Simulation summary

Mg2Cd2CaZnO6 (space group Cm) was studied in r²SCAN, where its mean atomic volume equals 14.1 Å³ per atom.
CrReO6 (space group P4mm) was studied in GGA-PBEsol, where its density of states N(E) averaged over approximately EF ± 0.2 eV equals 0.274 states/eV per atom.
TiPtS2Se2 (space group P-3m1) (+3% isotropic strain within the (0001) plane) was studied in rev-vdW-DF2, where its strain energy equals 15.63 meV/atom and its average in-plane normal stress (+ tensile, − compressive) equals 4.094 GPa.
Within PET-OMat-S (machine-learned potential), HfSnW2N4O4 (space group Cm) is found to have a bulk modulus of 190 GPa.
Within GGA-PBE, Sr2ScBiO6 (space group P4/mmm) is found to have a ρ of 5.949 g/cm^3, an average distance from each atom to its closest neighbor of 2.220 Å, a length of lattice vector a of 4.188 Å, a lattice parameter c of 8.357 Å and a mean Bi-site bond distance (CN = 6) of 2.084 Å.
Within GGA-PBE, SiC (space group P3m1) is found to have a directionally averaged hole effective mass (harmonic mean) of 0.570 m0. As measured, SiC (4H, P63mc) has a hole mass of 1 m_e (300 K).
RhCuAl4 (space group P4/mmm) was studied in LDA, where its density of states N(E) averaged over approximately EF ± 0.2 eV equals 0.454 states/eV per atom.
Within PBE+U, SrPrCo3O7 (space group P21) is found to have an E_f of -2.15 eV/atom.